Simulation summary

crystal; case; theory; remark; net Bader charge of the iridium atom in the ground state [e]; net Bader charge of the core-ionized iridium atom, core-hole charge included [e]
uncovered (111) face of iridium; "surface Ir atom (bonded to 9 Ir, and to P of the adsorbate; 0.2 Å above the adsorbate-free surface's top heavy atom) beside intact adsorbed PCl3, adsorbed at an areal density of 0.98/nm²"; r²SCAN on r²SCAN+rVV10 geometries; at best metastable, as a reacted form is lower; -0.18; -0.32